| Compound | Symmetry | System | Method | Remark | Result | experimental value |
|---|---|---|---|---|---|---|
| trigonal BaMoPO₆ | #163 | in the BaMoAsO₆ lattice | DFT (r2SCAN) | - | net spin moment 0.1 μ_B/atom | - |
| tetragonal MgMnSe₂ | #115 | +2% biaxial (001) strain at constant perpendicular cell length | TASK | doubtful | conduction-band effective mass 0.21 m₀ | - |
| Zr2V2C3N | R-3m | - | hybrid DFT (HSE06) | - | N(E) within ~0.2 eV of EF 0.196 states/eV per atom; GH 192.4 GPa; polycrystalline Young's modulus (Hill) 470.4 GPa; elastic stiffness coefficient c11 526.2 GPa; elastic stiffness coefficient c12 154.7 GPa; elastic stiffness coefficient c13 164.6 GPa | - |
| cubic Cr₆InP | #200 | - | AM05 | - | N(E) within ~0.2 eV of EF 0.705 states/eV per atom | - |
| trigonal Hf₂Zr₂NbS₁₀ | #156 | at 2 gigapascals | rev-vdW-DF2 | - | V/N 21 A^3/atom | - |
| monoclinic Pb₂Hg₂SSe₃ | #8 | - | SCAN+rVV10 | doubtful: it relaxed to a cell whose proportions differ from the given one's by over 8% | heat of formation -0.3 eV per atom | - |
| tetragonal Sc₅SiS₄ | #87 | - | hybrid DFT (HSE06) | - | heat of formation -1.8 eV per atom | - |
| monoclinic Mg₆TeSe₅ | #12 | - | DFT-PBEsol | - | ρ_calc 4.374 g/cm3; ⟨dNN⟩ 2.726 angstrom; lattice parameter a 20.30 angstrom; lattice parameter b 3.911 angstrom; lattice parameter c 6.777 angstrom; conventional unit-cell parameter β 109.5 degrees | - |
| monoclinic LaPtAu₂ | #15 | at 1.5 gigapascals | DFT (r2SCAN) | - | V/N 21 A^3/atom | - |
| VNb5Sn2 | P-4m2 | +1.6% biaxial strain in the (100) plane | DFT (r2SCAN) | - | lattice parameter c 5.350 angstrom; ρ_calc 8.492 g/cm3 | - |
| triclinic InSeCl₇ | #1 | - | rev-vdW-DF2 | doubtful | conduction-band effective mass 3.73 m₀ | - |
| cubic CrIn₁₂ | #204 | - | SevenNet-l3i5 (machine-learned potential) | not the ground state | V/N 26 A^3/atom | - |
| rhombohedral MnHfF₆ | #148 | - | MACE-MPA-0 (machine-learned potential) | doubtful | GH 24.23 GPa; polycrystalline Young's modulus (Hill) 66.48 GPa; elastic stiffness coefficient c11 179.8 GPa; elastic stiffness coefficient c12 39.79 GPa; elastic stiffness coefficient c44 9.62 GPa; Hill-averaged Poisson ratio 0.372 | - |
| tetragonal Pd₂B | #140 | in the Co₂B lattice | PET-OMat-S (machine-learned potential) | - | GH 184.1 GPa; polycrystalline Young's modulus (Hill) 516.6 GPa; elastic stiffness coefficient c11 1117 GPa; elastic stiffness coefficient c12 840.9 GPa; elastic stiffness coefficient c13 729.7 GPa; elastic stiffness coefficient c33 1155 GPa | - |
| triclinic PbTaNbO₆ | #2 | ordered P1̄ structure with 67% unlike-atom pairs | SevenNet-l3i5 (machine-learned potential) | - | polycrystalline shear wave velocity 2.433 km/s; Debye temperature derived from elastic moduli 325.4 K | - |
| Rh4NiCu | P3m1 | - | DFT-PBEsol | - | V/N 13 A^3/atom | - |
| 27H-SiC | P3m1 | +1% uniaxial strain along [11-20], other dimensions held | hybrid DFT (HSE06) | - | theoretical band gap Eg 2.8 eV | unstrained SiC (hexagonal, c = 1.5117 nm, P63mc): band gap 2.86 eV (300 K) |
| trigonal Nb₄V₂Mo₃ | #164 | - | DFT (r2SCAN) | - | N(E) within ~0.2 eV of EF 1.029 states/eV per atom | - |
| tetragonal CrRh₅ | #123 | +2.4% [100] uniaxial strain | DFT (r2SCAN) | - | lattice parameter c 11.16 angstrom; ρ_calc 11.58 g/cm3; ⟨dNN⟩ 2.616 angstrom; shortest Cr–neighbor distance in the first coordination shell 2.567 angstrom; maximum distance from Cr to its first-shell neighbors 2.733 angstrom; average lateral strain -0.577 % | - |
| cubic CoPt₇ | #225 | ferromagnetic (001) sheets with alternating magnetization | DFT (r2SCAN) | doubtful | relative energy (reference: run with ferromagnetic initial moments) 170.5 meV per Co atom | - |
| GeBr2 | P63mc | - | rev-vdW-DF2 | - | conduction-band effective mass 0.36 m₀ | - |
| orthorhombic perovskite bismuth indate | #33 | +1.6% [010] uniaxial strain, lateral dimensions fixed | DFT-PBEsol | doubtful | hole effective mass mh* harmonically averaged over directions 3.021 m₀ | - |
| D022 NbPd₃ | #139 | (110) in-plane biaxial strain of -1.5% | PBEsol+DMFT | - | max. long-lived d moment (PM state) 0.163 μ_B; maximum equal-time d-shell moment 1.769 μ_B; mass enhancement factor 1.148 | - |
| trigonal InSiO₃ | #162 | - | SevenNet-l3i5 (machine-learned potential) | - | heat of formation -1.9 eV per atom | - |